DFT results

Task: estimate the PET-OMAD-S (machine-learned potential) result for a (0001)-oriented surface of Nb<sub>2</sub>W<sub>4</sub>Mo<sub>3</sub> in No. 164 (8.2-Å-thick slab).
Answer: surface energy per unit area 3.18 J/m^2